Computed values

A neutral Pd-on-Si antisite (next to 1 Ir, 4 Ni and 4 Pd) in IrPdNi2Si2 [P4mm] (24-atom cell) was studied in GGA-PBEsol, where its near-Fermi-level density of states (DOS, window half-width ≈ 0.4 eV) equals 0.668 states/eV per atom.

Within mTASK, Cd substituting for Al (5-fold site) in BaZnAl3 [I4mm] (1 in 15) is found to have a near-Fermi-level density of states (DOS, window half-width ≈ 0.4 eV) of 0.310 states/eV per atom.

ordered Hf0.5Zr0.5IrSn [Pmn21] was studied in GGA-PBEsol, where its near-Fermi-level density of states (DOS, window half-width ≈ 0.4 eV) equals 0.490 states/eV per atom and its enthalpy of mixing ΔH_mix from the Pnma end members HfIrSn and ZrIrSn equals -0.087 meV atom⁻¹.

Within HSE, a neutral Si vacancy in Ta2Si [Pnma] (24-site supercell) is found to have a near-Fermi-level density of states (DOS, window half-width ≈ 0.4 eV) of 0.337 states/eV per atom.